First-principles data

| Compound | System | Functional | net spin magnetic moment per cell [μB] | Highest spin moment of any atom [μB] |
|---|---|---|---|---|
| tetradymite-type Bi2Se2Te | Mo_Bi center, site fraction 1/14 | rVV10 | 3 | 2.112 |